{"compound": "B2CoW2", "space_group": "Immm", "method": "DFT (r2SCAN)", "N(EF) including spin-orbit coupling [per eV per atom]": 0.49, "binding energy per atom relative to free atoms (SOC included) [eV per atom]": 6.85}
{"compound": "zinc-blende indium monophosphide", "space_group": "F-43m", "system": "substitutional Zn on the In site paired with a P vacancy", "method": "hybrid DFT (HSE06)", "E(2+/0) - E_VBM [eV]": 0.54, "E_CBM - E(2+/0) [eV]": 0.81}
{"compound": "NdNi2In", "space_group": "Pmma", "system": "(100) surface, ending in half a plane of Ni over NdNiIn", "method": "DFT (r2SCAN)", "half the trace of the surface stress tensor (tensile positive) [N/m]": 1.0}
{"compound": "CaZrSi2O7", "space_group": "C2", "system": "self-trapped electron", "method": "DFT (r2SCAN)", "polaron binding energy [eV]": 0.90, "energy level below the conduction band minimum [eV]": 2.06, "strain energy of the distorted lattice [eV]": 1.16, "hopping barrier [eV]": 0.32}
{"compound": "chalcopyrite cadmium silicon diarsenide", "system": "As vacancy, defect formation energy minimized over growth conditions", "method": "r²SCAN with HSE06 band edges", "formation energy with the Fermi level at midgap [eV]": 1.94}
{"compound": "CdAl4P4Se", "space_group": "R3m", "system": "Al and Cd on each other's sites, charge: 0", "method": "DFT (r2SCAN)", "energy cost of swapping two nearby atoms [eV]": 0.14}
{"compound": "InS2Ta", "space_group": "P-6m2", "system": "(0001) slab, outermost layer a half-occupied layer of In, subsurface S", "method": "DFT (r2SCAN)", "surface energy γ [J m⁻²]": 0.3}
{"compound": "SrS3 (strontium trisulfide)", "space_group": "Aea2", "system": "(100) slab, outermost layer S, subsurface SrS", "method": "r²SCAN+rVV10", "surface energy γ [J m⁻²]": 0.5}
{"compound": "HfO9Si3Sr", "space_group": "P-6c2", "system": "substitutional La on the Sr site, defect formation energy minimized over growth conditions", "method": "r²SCAN with HSE06 band edges", "formation energy in the +1 charge state with the Fermi level at the valence band maximum [eV]": -3.60, "formation energy in the -1 charge state with the Fermi level at the valence band maximum [eV]": 8.70}
{"compound": "Mg4Ag2In5", "space_group": "P2/m", "system": "(10-1) surface, ending in In over Mg", "method": "DFT (r2SCAN)", "half the trace of the surface stress tensor (tensile positive) [N/m]": 0.7}
{"compound": "NaNiF3", "space_group": "Pnma", "system": "(100) surface, ending in 2 F over Na", "method": "r²SCAN+U", "surface energy γ [J m⁻²]": 0.8}
{"compound": "tetragonal perovskite barium titanium oxide", "system": "O interstitial", "method": "DD-RSH-CAM", "remark": "By its imaginary polar vibration the perfect crystal would distort at 0 K, and these numbers are for the undistorted form", "no-phonon line energy for electron trapping by the defect in charge state +1 [eV]": 3.03, "reorganisation energy λ for electron capture by a centre of charge +1 [eV]": 1.31, "⟨ħω⟩ (e⁻ capture, initial q = +1) [meV]": 118, "lower bound on the Huang–Rhys factor S for electron capture in charge state +1": 11.1, "classical electron capture barrier for charge state +1 [eV]": 0.56, "free-to-bound emission peak (radiative electron capture, initial q = +1) [eV]": 1.72}